Cu2GaAlTe4 (I-4), electrons; HSE06+SOC; Seebeck coefficient at 600 K (doping 1e+18 per cm³): -521 μV/K; Seebeck coefficient at 600 K (doping 1e+19 per cm³): -328 μV/K; Seebeck coefficient at 600 K (doping 1e+20 per cm³): -165 μV/K; Seebeck coefficient at 600 K (doping 1e+21 per cm³): -68 μV/K
Ba2Sr2As2O (I4/mmm), electrons; r²SCAN+SOC (remark: The undoped crystal's own electrons and holes change the coefficient by 10 μV/K or more up to 10¹⁸ per cm³ at 900 K, and the second set's often at heavier doping and lower temperature too. Those values hang on the gap, and on giving electrons and holes the same relaxation time. r2SCAN usually makes a gap too narrow. HSE06 gives these bands a gap of 1.07 eV); Seebeck coefficient at 600 K (doping 1e+18 per cm³): -444 μV/K; Seebeck coefficient at 600 K (doping 1e+19 per cm³): -251 μV/K; Seebeck coefficient at 600 K (doping 1e+20 per cm³): -97 μV/K